Simulation summary

formula; system; method; remark; result
gaseous SnF4(SMe2)⁺; doublet, in loosely held pieces, cation of: (dimethyl sulfide)tetrafluorotin; ωB97X-D3(BJ); -; "Hirshfeld charge on Sn 1.01 e; algebraically smallest Hirshfeld charge of an individual fluorine atom -0.26 e; max. Hirshfeld charge on one F atom -0.23 e; Hirshfeld spin density on Sn 0.00; least positive Hirshfeld spin population of any fluorine atom 0.00; highest Hirshfeld atomic spin density on any F atom 0.02"
gaseous SnH3(iPr)⁺; doublet, in loosely held pieces, cation of: trihydrido(isopropyl)tin; ωB97X-D3(BJ); -; "Hirshfeld charge on Sn 0.64 e; Hirshfeld spin density on Sn 0.52"
gaseous SnBrI⁺; doublet, cation of: bromoiodotin; ωB97X-D3(BJ); -; "Hirshfeld charge on Sn 0.70 e; Hirshfeld charge on Br 0.04 e; Hirshfeld charge on I 0.25 e; Hirshfeld spin density on Sn 0.00; Hirshfeld spin density on Br 0.35; Hirshfeld spin density on I 0.65"
gaseous SnF3I⁻; doublet, anion of: trifluoroiodotin; ωB97X-D3(BJ); -; "Hirshfeld charge on Sn 0.43 e; algebraically smallest Hirshfeld charge of an individual fluorine atom -0.37 e; max. Hirshfeld charge on one F atom -0.35 e; Hirshfeld charge on I -0.35 e; Hirshfeld spin density on Sn 0.43; least positive Hirshfeld spin population of any fluorine atom 0.04"
gaseous Sn(OAc)⁺; singlet, cation of: (acetato)tin; ωB97X-D3(BJ); -; "Hirshfeld charge on Sn 1.01 e; Hirshfeld charge on the acetato ligand -0.01 e"
gaseous SnMe2F⁺; singlet, cation of: fluorodimethyltin; ωB97X-D3(BJ); -; "Hirshfeld charge on Sn 0.99 e; Hirshfeld charge per methyl ligand 0.13 e; Hirshfeld charge on F -0.24 e"
gaseous SnH2(NMe2); name: (dimethylamido)dihydridotin; ωB97X-D3(BJ); -; "Hirshfeld charge on Sn 0.30 e; Hirshfeld net atomic charge of each hydrogen atom bonded only to the central tin atom -0.09 e; Hirshfeld charge on the NMe2 ligand -0.12 e; Hirshfeld spin density on Sn 0.61; Hirshfeld spin population of each monatomic H ligand on the central Sn 0.08; Hirshfeld spin population on the dimethylamido ligand 0.24"
gaseous SnH2F⁺; singlet, cation of: fluorodihydridotin; ωB97X-D3(BJ); -; "Hirshfeld charge on Sn 1.11 e; per-atom H Hirshfeld charge 0.05 e; Hirshfeld charge on F -0.21 e"
gaseous SnMe2Br2; name: dibromodimethyltin; ωB97X-D3(BJ); -; "Hirshfeld charge on Sn 0.51 e; Hirshfeld charge per methyl ligand -0.06 e; per-atom Br Hirshfeld charge -0.19 e"
gaseous SnCl2(OH)⁺; singlet, cation of: dichloro(hydroxo)tin; ωB97X-D3(BJ); -; "Hirshfeld charge on Sn 0.97 e; algebraically smallest Hirshfeld charge of an individual chlorine atom 0.03 e; max. Hirshfeld charge on one Cl atom 0.05 e; Hirshfeld charge on the hydroxyl group -0.05 e"
gaseous SnCl(NH2)2⁻; singlet, anion of: diamidochlorotin; ωB97X-D3(BJ); -; "Hirshfeld charge on Sn 0.12 e; Hirshfeld charge on Cl -0.49 e; Hirshfeld partial charge of each amido group -0.31 e"
gaseous SnOCl⁻; singlet, anion of: chlorooxotin; ωB97X-D3(BJ); -; "Hirshfeld charge on Sn 0.10 e; Hirshfeld charge on O -0.64 e; Hirshfeld charge on Cl -0.47 e"
gaseous SnMe(NMe2)2; name: bis(dimethylamido)(methyl)tin; ωB97X-D3(BJ); -; "Hirshfeld charge on Sn 0.41 e; Hirshfeld charge on the CH₃ ligand -0.10 e; lowest charge on any dimethylamino ligand from Hirshfeld population analysis -0.16 e; most positive Hirshfeld partial charge on a single N(CH3)2 ligand -0.14 e; Hirshfeld spin density on Sn 0.52; sum of Hirshfeld atomic spin populations over the methyl ligand 0.12"
gaseous SnCl4(NHMe2)⁺; doublet, in loosely held pieces, cation of: tetrachloro(dimethylamine)tin; ωB97X-D3(BJ); -; "Hirshfeld charge on Sn 0.59 e; algebraically smallest Hirshfeld charge of an individual chlorine atom -0.14 e; max. Hirshfeld charge on one Cl atom -0.08 e; Hirshfeld spin density on Sn 0.00; least positive Hirshfeld spin population of any chlorine atom 0.00; highest Hirshfeld atomic spin density on any Cl atom 0.01"
gaseous SnCl3(O2CH); name: trichloro(formato)tin; ωB97X-D3(BJ); -; "Hirshfeld charge on Sn 0.62 e; algebraically smallest Hirshfeld charge of an individual chlorine atom -0.17 e; max. Hirshfeld charge on one Cl atom -0.15 e; Hirshfeld charge on the formato ligand -0.16 e"
gaseous SnF2Cl2⁻; doublet, anion of: dichlorodifluorotin; ωB97X-D3(BJ); -; "Hirshfeld charge on Sn 0.43 e; per-atom F Hirshfeld charge -0.35 e; per-atom Cl Hirshfeld charge -0.36 e; Hirshfeld spin density on Sn 0.47; per-atom F Hirshfeld spin population 0.04; per-atom Cl Hirshfeld spin population 0.22"
gaseous SnPhCl3⁻; doublet, anion of: trichloro(phenyl)tin; ωB97X-D3(BJ); -; "Hirshfeld charge on Sn 0.35 e; Hirshfeld charge on the phenyl ligand -0.30 e; algebraically smallest Hirshfeld charge of an individual chlorine atom -0.37 e; max. Hirshfeld charge on one Cl atom -0.31 e; Hirshfeld spin density on Sn 0.50; Hirshfeld spin population on the phenyl ligand 0.09"
gaseous Sn(OH)(dmap)⁻; doublet, rearranged, anion of: (1-dimethylamino-2-propoxo)(hydroxo)tin; ωB97X-D3(BJ); the ion is at best metastable; "Hirshfeld charge on Sn -0.12 e; Hirshfeld spin density on Sn 0.85"
gaseous SnH3(OiPr)⁺; doublet, cation of: trihydrido(isopropoxo)tin; ωB97X-D3(BJ); -; "Hirshfeld charge on Sn 0.65 e; Hirshfeld net atomic charge of each hydrogen atom bonded only to the central tin atom -0.03 e; Hirshfeld charge on the isopropoxide ligand 0.44 e; Hirshfeld spin density on Sn 0.01; Hirshfeld spin population of each monatomic H ligand on the central Sn 0.01; Hirshfeld spin population summed over the atoms of the isopropoxido ligand 0.97"
gaseous SnH3(OiPr)⁻; doublet, anion of: trihydrido(isopropoxo)tin; ωB97X-D3(BJ); -; "Hirshfeld charge on Sn 0.04 e; algebraically smallest Hirshfeld (stockholder) charge on one hydrogen atom bound solely to the central tin -0.20 e; highest Hirshfeld (stockholder) charge on a single-atom hydrogen ligand of the tin center -0.15 e; Hirshfeld charge on the isopropoxide ligand -0.52 e; Hirshfeld spin density on Sn 0.60; lowest integrated spin density of one terminal H on the central Sn (Hirshfeld partitioning) 0.01"
gaseous SnMeCl2⁻; singlet, anion of: dichloro(methyl)tin; ωB97X-D3(BJ); -; "Hirshfeld charge on Sn 0.09 e; Hirshfeld charge on the CH₃ ligand -0.28 e; per-atom Cl Hirshfeld charge -0.41 e"
gaseous SnCl2(PMe3)⁻; doublet, anion of: dichloro(trimethylphosphine)tin; ωB97X-D3(BJ); -; "Hirshfeld charge on Sn -0.06 e; algebraically smallest Hirshfeld charge of an individual chlorine atom -0.52 e; max. Hirshfeld charge on one Cl atom -0.49 e; Hirshfeld charge on the trimethylphosphine ligand 0.08 e; Hirshfeld spin density on Sn 0.80; least positive Hirshfeld spin population of any chlorine atom 0.03"
gaseous SnH2(OH)2⁻; doublet, anion of: dihydridodihydroxotin; ωB97X-D3(BJ); -; "Hirshfeld charge on Sn 0.10 e; algebraically smallest Hirshfeld (stockholder) charge on one hydrogen atom bound solely to the central tin -0.18 e; highest Hirshfeld (stockholder) charge on a single-atom hydrogen ligand of the tin center -0.16 e; least positive Hirshfeld partial charge on a hydroxide ligand -0.40 e; maximum OH ligand charge (Hirshfeld) -0.36 e; Hirshfeld spin density on Sn 0.59"
gaseous SnCpMe3⁻; doublet, rearranged, anion of: (cyclopentadienyl)trimethyltin; ωB97X-D3(BJ); -; "Hirshfeld charge on Sn 0.35 e; Hirshfeld spin density on Sn 0.52"